{"compound": "gaseous NbCl5(C2H4)⁻", "system": "doublet, anion of: pentachloro(ethylene)niobium", "method": "ωB97X-D3(BJ)", "Nb Hirshfeld charge [e]": 0.57, "least positive Hirshfeld charge at a single Cl center [e]": -0.35, "max. Hirshfeld charge on one Cl atom [e]": -0.27, "Hirshfeld fragment charge q(C2H4) [e]": -0.04, "Hirshfeld spin population on the Nb atom": 0.77, "minimum Cl atomic spin population (Hirshfeld)": 0.00}